Simulation summary

Crystal  Case  Theory  Remark  Shortest distance from the molecule's H to the surface's Ru [Å]  Elongation of the molecule's most stretched H-H bond on adsorption [%]  Net Bader charge of the adsorbed molecule [e]
clean Ru(0001) surface  H2 adsorbed on a full inhibitor layer of ethanol (bound by EtOH → C2H5O* + ½ H2; 5.7 per nm²), in-plane cell area 1.57 nm²  r2SCAN+rVV10  includes a rearrangement of the surface; the adsorbed molecule has a nearly broken bond  1.68  31  -0.10